Calculated properties

Task: estimate the r2SCAN meta-GGA result for Rb₁₇Na₆InAl₈F₄₈ (space group Fm3̄m, cubic).
Answer: energy above competing phases 26 meV/atom

Task: estimate the r2SCAN meta-GGA result for Na2La2Mn2AlO10 (space group I4/mmm).
Answer: energy above competing phases 53 meV/atom and states at Fermi level 0.32 per eV per atom

Q: What does r²SCAN+U give for Ca2Cu6Pt7AuO24 (space group P-1)?
A: The energy above competing phases is 57 meV/atom.

Q: What does r²SCANh give for Pb₁₆PdZr₃Ti₁₂O₄₈ (space group P4mm, tetragonal) (remark: with spin-orbit coupling)?
A: The energy above competing phases is 36 meV/atom.

Task: estimate the r2SCAN meta-GGA result for Cu8Ni4Fe3AlS16 (space group P-4).
Answer: energy above competing phases 31 meV/atom, cohesive energy 4.07 eV/atom and states at Fermi level 0.48 per eV per atom

Task: estimate the r²SCAN+U+rVV10 result for Cu5O5N (space group P-1).
Answer: energy above competing phases 101 meV/atom

Q: What does r2SCAN meta-GGA give for the calcium gallium aluminum oxide Ca₄Ga₇AlO₁₆ (space group Pm, monoclinic)?
A: The energy above competing phases is 14 meV/atom.

Q: What does r2SCAN meta-GGA give for Sr4La2Bi2Mg3NiTa4O24 (space group P-1)?
A: The energy above competing phases is 23 meV/atom.

Q: What does r2SCAN meta-GGA give for the Zr-Pt compound ZrPt₃ (space group P6₃/mmc, hexagonal)?
A: The energy above competing phases is 20 meV/atom and the states at Fermi level is 0.18 per eV per atom.

Task: estimate the r2SCAN meta-GGA result for the barium iridium oxide Ba₂IrO₄ (space group C2, monoclinic) (remark: with spin-orbit coupling).
Answer: energy above competing phases 31 meV/atom

Q: What does r2SCAN meta-GGA give for Zr₂₈Ti₈In₈Pb₅SnC₂₀Bi₆Te (space group Cm, monoclinic)?
A: The energy above competing phases is 63 meV/atom, the cohesive energy is 5.96 eV/atom and the states at Fermi level is 0.33 per eV per atom.

Q: What does r²SCAN+U+rVV10 give for TlCu5O3 (space group P-3m1)?
A: The energy above competing phases is 26 meV/atom.

Q: What does r2SCAN meta-GGA give for BaNi2P4 (space group Cccm)?
A: The energy above competing phases is 23 meV/atom and the states at Fermi level is 0.37 per eV per atom.

Q: What does r²SCAN+U give for the copper manganese tantalum oxide Cu₃Mn₂Ta₂O₁₂ (space group Pn3̄, cubic)?
A: The energy above competing phases is 12 meV/atom.

Q: What does r²SCAN+rVV10 give for CsRbWMo₂Tc₃Sb₃Se₃ (space group P2₁/m, monoclinic)?
A: The energy above competing phases is 50 meV/atom, the cohesive energy is 4.67 eV/atom and the states at Fermi level is 0.31 per eV per atom.

Task: estimate the r²SCAN+U result for the titanium vanadium oxide TiVO₄ (space group I4₁md, tetragonal).
Answer: energy above competing phases 21 meV/atom